First-principles data

With r2SCAN, we obtain for one fluorine atom introduced into the amorphous Mo2C structure (avg. across cells) (remark: not checked against measurements; a most stable site has a host atom moved to another place, and a lower one may have been missed; an unconverged hop may be higher; a site's energy may be too low, if the glass itself settled; a learned potential made the glass) a zero-point correction to the activation energy of diffusion of 0.00 eV. With r2SCAN, we obtain for one oxygen atom introduced into the amorphous Ta50C25N25 structure (avg. across cells) (remark: not checked against measurements; a saddle's energy may be too low, if the glass itself settled; a most stable site has a host atom moved to another place, and a lower one may have been missed; a learned potential made the glass) a zero-point correction to the activation energy of diffusion of -0.01 eV. Calculations on one fluorine atom introduced into the amorphous Ta4N5 structure (avg. across cells) with r2SCAN (remark: not checked against measurements; a most stable site has a host atom moved to another place, and a lower one may have been missed; an unconverged hop may be higher; a learned potential made the glass) yield a zero-point correction to the activation energy of diffusion of 0.00 eV. Calculations on an extra Cl atom in amorphous Ta2N (mean over cells) with r2SCAN (remark: not checked against measurements; the glass itself settled at a site, which makes this unsure; a saddle's energy may be too low, if the glass itself settled; a most stable site has a host atom moved to another place, and a lower one may have been missed; an unconverged hop may be higher; a cell of the glass isn't fully settled; a learned potential made the glass) yield a zero-point correction to the activation energy of diffusion of 0.00 eV. Calculations on one chlorine atom introduced into the amorphous Ti35Si22N43 structure (avg. across cells) with r2SCAN (remark: not checked against measurements; a most stable site has a host atom moved to another place, and a lower one may have been missed; the glass itself settled at a site, which makes this unsure; the chain of hops may not join up in DFT; a learned potential made the glass) yield a zero-point correction to the activation energy of diffusion of 0.00 eV. With r2SCAN, we obtain for one chlorine atom introduced into the amorphous TaN structure (avg. across cells) (remark: not checked against measurements; an unconverged hop may be higher; a most stable site has a host atom moved to another place, and a lower one may have been missed; the glass itself settled at a site, which makes this unsure; the glass itself settled at a saddle, which makes this unsure; leaves out a cell with no converged saddle; a learned potential made the glass) a zero-point correction to the activation energy of diffusion of 0.00 eV.